Computed values

Q: What does HSE06 give for a Ni atom occupying a La lattice site in hexagonal lanthanum oxide (charge 0, spin 3/2, about C3v symmetry, nucleus: La with 7 O at 2.36 to 2.77 Å, 3.93 Å from the atom with the most spin, mean of 6 alike)?
A: The local spin population from Voronoi analysis is 0.004 electrons, the l = 1 component of the spin population in the atom's PAW sphere is 0.002 electrons, the integrated d spin density inside the atomic PAW sphere is 0.001 electrons and the Nf↑ − Nf↓ in the atom's PAW sphere is 0.001 electrons.

Task: estimate the HISS + transition-state theory with a kT/h prefactor result for a Si•(O₂Si) dangling bond near the Si(111)/SiO2 boundary (1.4 Å into the amorphous SiO2 from interface 1, total charge 0, reaction: Si• + NH3 → Si-NH2 + H) (remark: one path at one site in one model; the bonds that change differ from those named; the released atom ends up bonded, not free; only one step of a longer route, starting from an intermediate; not checked against measurements).
Answer: log10(k_reverse [s⁻¹]) at 125 °C, incl. ZPE 8.1 and log10(k_reverse [s⁻¹]) at 400 °C, incl. ZPE 10.3

Q: What does HSE06 + a hydrogenic model with r2SCAN's band mass give for a Br atom occupying a Sb lattice site in indium antimonide-I (remark: an unsure finite-size correction; spin-orbit coupling matters here, and is left out; this method missed its lab check)?
A: The (+2/+1) level relative to the valence band maximum is 0.36 eV, the (+2/+1) level's depth below the conduction band minimum is 0.00 eV, the (+1/0) level relative to the valence band maximum is 0.36 eV and the (+1/0) level's depth below the conduction band minimum is 0.00 eV.

Task: estimate the TASK on r2SCAN geometries result for AlAs (F-43m) at a substitutional Mg doping level of 6.8×10²⁰ cm⁻³ (Al-site dopant fraction x = 3.12%) (periodic array of neutral dopants, at the undoped r2SCAN lattice, no spin-orbit coupling) (remark: not checked against measurements).
Answer: Fermi level depth below the valence band maximum (undoped host, rigid-band approximation, same hole concentration) 0.145 eV and g(EF) of the undoped host in the rigid-band model at equal hole concentration 6.9e+21 per eV per cm³

Task: estimate the RPBE on r2SCAN geometries result for In on Ta's site in amorphous Ta50C25N25 (mean over sites) (remark: not checked against measurements; a learned potential made the glass; only 1 site gave a value; sites were chosen for an easy hop of the host's atom).
Answer: binding energy to a neighboring Ta vacancy (positive = attractive) 0.60 eV, ΔE‡ for the hop into a neighboring Ta vacancy 0.06 eV and activation energy offset from tantalum self-diffusion by vacancy hopping (migration energy difference minus vacancy binding energy) -2.15 eV

Task: estimate the r2SCAN result for a near-interface Si dangling bond (3 × N back bonds) with SH added, Si3N4 on polar GaN faces (5.1 Å into the amorphous Si3N4 from interface 2, the N face, (000-1), of GaN against Si3N4) (remark: one site in one model; the site was built around H, so may be tight; a lower structure may be missing; not checked against measurements).
Answer: binding energy of SH at the defect relative to a free SH radical (positive if bound), same charge 0 before and after 2.36 eV and binding energy of SH (positive for bound) referenced to the free SH radical, EF at the conduction-band minimum of GaN 2.36 eV

Task: estimate the r2SCAN+rVV10 result for a 3-atom W cluster on bare monoclinic WO3(001) (lowest flat-lying form) (remark: may include a change of the surface itself; an atom lies within the surface; the flat form may be barely stable, or a saddle; the flat form isn't level).
Answer: shortest W-W distance in the cluster 2.42 angstrom, nearest-neighbor distance to a surface O atom 1.90 angstrom, qB(cluster) 4.17 e, net spin magnetization of the cluster by Hirshfeld partitioning 0.3 μB and adhesion energy from a single-point free-cluster reference at the supported geometry (positive if bound) 11.79 eV

Task: estimate the r2SCAN+rVV10//rev-vdW-DF2 result for SiCl adsorbed on Si-terminated Mo3Si(110) precovered with 11.8 O per nm² (1.35 nm² cell) (remark: the same calculation in rev-vdW-DF2 missed its lab check on clean surfaces; the surface itself rearranges; the layer rearranges into a higher form than its reference, and a lower one may exist; an adsorbed state may be short-lived; the layer has a lower arrangement that the search missed).
Answer: reaction energy to form it from the gases SiH4, HCl and H2 -0.92 eV

Task: estimate the TASK on r2SCAN+rVV10 geometries result for γ-InSe (R3m) with 2 % of the Se atoms substituted by N, i.e. 3.4×10²⁰ N per cm³ (bulk layered crystal, periodic array of neutral dopants, site beside 3 In (in its layer's lower half, along z), at the undoped r2SCAN+rVV10 lattice, site symmetry 3m, no spin-orbit coupling) (remark: not checked against measurements; another form is close in energy, and other methods may prefer it; its carriers are neither clearly free nor bound; the valence band edge is ill-defined).
Answer: computed mean energy of the minority-spin in-gap impurity band above the valence band maximum 0.14 eV, computed lower edge of the minority-spin impurity band in the gap relative to the VBM 0.09 eV, computed minority-spin in-gap impurity band maximum above the valence band edge 0.22 eV, fractional occupancy of the in-gap impurity band in the minority-spin channel 2 %, N site-projected character of the minority-spin impurity band (IB) within the bandgap 36 % and degree of localisation of the minority-spin in-gap impurity band on the atoms neighbouring N 9 %

Q: What does HSE06-D3(BJ)//r2SCAN+rVV10 give for the etch step (*Sb)2(*SbBr)GaBr → the surface without it + GaBr(g) (GaBr leaving; once the site has reacted with 1 Br2) on unpassivated GaSb(110) surface (1.58 nm² cell) (remark: not checked against measurements; it's only for a move to another site; the saddle may be that of another motion)?
A: The energy barrier is 1.92 eV, the reverse barrier height referenced to the adsorbed products is 0.81 eV and the maximum energy climb along the path through desorption, from any state to a later one is 2.31 eV.

Task: estimate the r2SCAN result for a Zn atom occupying a Nb lattice site in B-niobium pentoxide in No. 15.
Answer: minimum Zn–O interatomic distance in charge state +3 1.93 angstrom, off-centre displacement of the Zn atom at charge +3 0.45 angstrom, minimum Zn–O interatomic distance in charge state +2 1.94 angstrom, off-centre displacement of the Zn atom at charge +2 0.46 angstrom, minimum Zn–O interatomic distance in charge state +1 1.98 angstrom and off-centre displacement of the Zn atom at charge +1 0.40 angstrom

Task: estimate the rev-vdW-DF2 result for COOH on the (0001) surface of ruthenium precovered with 2.9 PF3 species per nm² (1.02 nm² cell).
Answer: adsorbate net charge from Bader charge analysis -0.36 e, change in surface work function after adsorption 0.01 eV and top harmonic vibrational frequency of the adsorbed species 3569 cm⁻¹